Simulation summary

DFT-PBE run on ordered AlP₀.₅As₀.₅(112̄0) surface (P3m1), film 6.0 angstroms in thickness finished: average nearest-neighbor distance = 2.378 angstrom, film thickness (nucleus to nucleus) = 4.498 angstrom, minimum interatomic distance = 2.324 angstrom
DFT-PBE run on La₂Sb (I4/mmm) finished: electronic density of states near the Fermi level (within about 0.2 eV) = 1.358 states/eV per atom